Simulation summary

| Crystal | Space group | Case | Functional | Remark | Formation energy [eV] |
|---|---|---|---|---|---|
| GeSi5N8 | I-4 | V_Si^0 (site 2 of 2), 28-atom supercell, referenced to the pure elements | PET-OMat-S (machine-learned potential) | - | 9.72 |
| HfZrSi2O8 | I-4 | V_Si^0 (site 2 of 2), 60-atom supercell, referenced to the pure elements | PW91 | doubtful: it includes the strain energy of another functional's geometry | 13.23 |
| fluorite-type LaH2 | Fm-3m | H_i^0, in the hydrogen-rich limit, using a cell of 48 atoms | r2SCAN meta-GGA | - | -0.57 |
| GeSi3 | P3m1 | neutral Si vacancy (next to 1 Ge and 3 Si), 72-atom cell, Si-rich | r2SCAN+rVV10 | doubtful | 3.42 |